SiO2 (P212121), Au substituting for Si (site 2 of 2), 1 in 16 by r2SCAN → substitutional energy 12.45 eV
Ba$_2$In$_7$Al (C222), Hg-on-In substitution (HgIn) (site 1 of 5), 1 out of 21 by PBEsol → DOS within ~0.4 eV of E$_F$ 0.304 states/eV per atom
Ti$_4$BN$_2$ (Cmcm), neutral Ti monovacancy (VTi) (next to 3 N), pure-element reservoirs, 42-atom supercell by HSE06 (remark: doubtful: it includes the strain energy of another functional's geometry) → defect formation enthalpy ΔH$_f$ 4.43 eV
Cu5Al, (10-10) film, about 8 Å thick ({11-20} on the underlying hexagonal axes), with Ru for the outermost Cu by HSE06 → work function φ 4.82 eV